DFT results

1. AsIn5PSb3 (No. 160): PET-OMat-S (machine-learned potential) elastic constant C44 17.71 GPa, isotropic Poisson ratio (VRH) 0.290, hardness (Vickers, empirical estimate) 3.074 GPa, polycrystalline P-wave velocity 3.624 km s⁻¹, isotropic aggregate V_S 1.970 km s⁻¹, θ_D^el 203.8 K